Simulation summary

Within SevenNet-0 (machine-learned potential), a neutral arsenic-on-ruthenium antisite (AsRu) in Ru2MnAs (P4/mmm) (supercell size: 32 atoms, reference: pure elements) is found to have a formation energy of 0.84 eV.
Se substituting for Te in NaAu3TiTe4 (P-43m) (6.25% Se) was studied in TPSSh, where its computed widest gap near the Fermi level equals 1.202 eV and its computed gap between filled and empty levels equals 1.202 eV.